DFT results

formula  case  method  remark  equilibrium trap charge state with the Fermi level at E_v of GaN [e]  stable defect charge state at E_F = E_C of GaN [e]
N-on-O substitution close to the Al₂SiO₅/GaN(0001) heterointerface  depth 0.8 Å in the amorphous Al₂SiO₅ from interface 1 (Ga-polar (0001) GaN/a-Al₂SiO₅), site with 2 Al and 1 Ga neighbours  DFT-HSE06  one site in one model; shallow levels aren't counted  2  -1